| Formula | Symmetry | Case | Theory | Remark | Result | measured |
|---|---|---|---|---|---|---|
| Hf2Cu2GeSiSb2 | P-4m2 | - | PET-OMat-S (machine-learned potential) | - | volume 18.4 Å³/atom | - |
| ZrTiGe (001) | I4/mmm | 22.3 Å film | HISS | - | calculated band gap 0.00 eV | - |
| KNaLiRhH6 | F-43m | - | DFT-HSE06 | - | shear modulus (Hill average) 22.39 GPa; Young's modulus (Hill average) 55.81 GPa; highest zone-centre vibration of the computed cell 1894 cm⁻¹; energy of mixing from Na2LiRhH6 and K2LiRhH6 in the Fm-3m structure 16.59 meV/atom; Poisson's ratio (Hill average) 0.246; longitudinal speed of sound in a polycrystal 4.917 km/s | - |
| N2S3Cl2 | P21 | nanosheet, 1 layer | HSE06+D3 | - | mean electron mass 0.79 m_e | - |
| Cs4BeP2 | R-3m | - | PBE0+SOC | - | calculated band gap 2.35 eV | - |
| full-Heusler ZrNi2Sn (110) | - | 6.6 Å film | DFT-HSE06 | - | calculated band gap 0.00 eV | bulk ZrNi2Sn (Heusler, Fm-3m): band gap = 0 eV (a metal, no gap) |
| La3Fe2B2N3 (100) | I4/mmm | 5.5 Å film | DFT-PBEsol | - | surface energy 1.82 J/m2 | - |
| Ag3Cu (110) | P4/mmm | 6.0 Å film | HSE03 | - | calculated band gap 0.00 eV | - |
| MnGa2O4 | I-4 | substitutional gold on the manganese site, 1 in 5 | r2SCAN+rVV10 | - | net spin moment of the cell 19 μB; largest spin moment on one atom 4.200 μB | - |
| RbIF (001) | I4/mmm | 10.3 Å film | HISS+SOC | doubtful | work function 7.15 eV | - |
| V3Ni2 | I4/mmm | - | DFT-r2SCAN | - | energy of formation -0.15 eV/atom | - |
| Cd6S5O | R3 | - | DFT-HSE06 | - | calculated band gap 1.66 eV | - |